[DD-RSH-CAM] c-indium sesquioxide, point defect Cr(i): full width at half maximum of the emission band at 300 K for electron capture at charge +4 = 0.86 eV
[r2SCAN with HSE06 band edges] alpha-Al2O3 (R-3c), Hf on Al's site: luminescence band width at 300 K for capture of a hole by the defect with charge 0 = 0.77 eV
[r2SCAN with HSE06 band edges] B1 magnesia, point defect Cu(i) (remark: further charges may be stable): full width at half maximum of the emission band at 300 K for electron capture at charge +2 = 0.76 eV
[r2SCAN with HSE06 band edges] SrCa2O3 (P-3m1), N on O's site, site 1b at 0 0 0.5: luminescence band width at 300 K for capture of a hole by the defect with charge -1 = 0.60 eV
[r2SCAN with HSE06 band edges] BaSrZn2O2Se2 (P3m1, #156), point defect Vac(Sr) (remark: further charges may be stable): full width at half maximum of the emission band at 300 K for electron capture at charge -1 = 0.44 eV
[r2SCAN with HSE06 band edges] ZnTa2O6 (zinc tantalate) (Pbcn, #60), point defect W(Ta), site 4c at 0 0.44 0.25: luminescence band width at 300 K for capture of a hole by the defect with charge 0 = 0.66 eV
[r2SCAN with HSE06 band edges] Ba2YTaO6 (barium yttrium tantalate) (I4/m, #87), point defect F(O), site 8h at 0.24 0.29 0 (remark: further charges may be stable): luminescence band width at 300 K for capture of a hole by the defect with charge 0 = 0.58 eV
[r2SCAN with HSE06 band edges] SrGa2O4 (strontium gallate) (P2_1, #4), vanadium dopant on a gallium site, site 2a at 0.22 0.67 0.72 (remark: further charges may be stable): luminescence band width at 300 K for capture of a hole by the defect with charge +1 = 0.75 eV
[r2SCAN with HSE06 band edges] Zr3O3N2 (Cm, #8), vanadium dopant on a zirconium site, site 2a at 0.67 0 0.19 (remark: further charges may be stable): luminescence band width at 300 K for capture of a hole by the defect with charge 0 = 0.58 eV
[r2SCAN with HSE06 band edges] tetragonal strontium zirconium oxide (I4/mcm, #140), point defect Nb(Zr) (remark: The perfect crystal gains by a distortion that a defect or a carrier set off in another calculation, so it is probably unstable at 0 K, and these numbers are for the undistorted form): luminescence band width at 300 K for capture of a hole by the defect with charge 0 = 0.70 eV
[r2SCAN with HSE06 band edges] BaNb2O6 (barium metaniobate) (Pbam, #55), point defect Nb(i) (remark: further charges may be stable): luminescence band width at 300 K for capture of a hole by the defect with charge +3 = 0.60 eV
[r2SCAN with HSE06 band edges] Ca3Al2As4 (C2/c, #15), point defect Al(As), site 8f at 0.11 0.33 0.48: full width at half maximum of the emission band at 300 K for electron capture at charge 0 = 0.33 eV
[r2SCAN with HSE06 band edges] Sr6ZrO8 (Fm-3m), V on Zr's site: luminescence band width at 300 K for capture of a hole by the defect with charge 0 = 0.64 eV
[r2SCAN with HSE06 band edges] anatase titania, point defect Fe(i) (remark: further charges may be stable): luminescence band width at 300 K for capture of a hole by the defect with charge +3 = 0.67 eV
[r2SCAN with HSE06 band edges] BaBi2B4O10 (P2_1/c, #14), point defect Sn(Bi), site 4e at 0.27 0.65 0.63: full width at half maximum of the emission band at 300 K for electron capture at charge 0 = 0.76 eV
[HSE06] germanium-I, point defect Ru(Ge) (remark: further charges may be stable): luminescence band width at 300 K for capture of a hole by the defect with charge -1 = 0.26 eV
[r2SCAN with HSE06 band edges] LaVO4 (lanthanum vanadate) (P2_1/c, #14), vanadium antisite on the lanthanum site: luminescence band width at 300 K for capture of a hole by the defect with charge 0 = 0.67 eV
[r2SCAN with HSE06 band edges] Ruddlesden-Popper Sr2HfO4, point defect Hf(Sr) (remark: further charges may be stable; The perfect crystal gains by a distortion that a defect or a carrier set off in another calculation, so it is probably unstable at 0 K, and these numbers are for the undistorted form; From another starting structure this defect rearranged the whole cell, so a lower form exists, its energies are upper limits, and its levels may be wrong): luminescence band width at 300 K for capture of a hole by the defect with charge +1 = 0.70 eV
[r2SCAN with HSE06 band edges] BaAs2O6 (C2/c), interstitial Ba (remark: further charges may be stable): full width at half maximum of the emission band at 300 K for electron capture at charge +1 = 0.80 eV
[r2SCAN with HSE06 band edges] MgCN2 (magnesium cyanamide) (R-3m, #166), point defect Ce(Mg): luminescence band width at 300 K for capture of a hole by the defect with charge 0 = 0.76 eV
[r2SCAN with HSE06 band edges] monoclinic Ba2BiTaO6, point defect Bi(Ba) (remark: further charges may be stable; The perfect crystal gains by a distortion that a defect or a carrier set off in another calculation, so it is probably unstable at 0 K, and these numbers are for the undistorted form): full width at half maximum of the emission band at 300 K for electron capture at charge -2 = 0.54 eV
[r2SCAN with HSE06 band edges] ZnInGaO4 (indium gallium zinc oxide) (R3m, #160), point defect Cr(Zn): full width at half maximum of the emission band at 300 K for electron capture at charge +3 = 0.65 eV
[r2SCAN with HSE06 band edges] β-lithium orthotantalate (C2/c, #15), point defect W(Ta): luminescence band width at 300 K for capture of a hole by the defect with charge 0 = 0.78 eV
[r2SCAN with HSE06 band edges] CaY2ZrO6 (R3), Nb on Zr's site: luminescence band width at 300 K for capture of a hole by the defect with charge 0 = 0.71 eV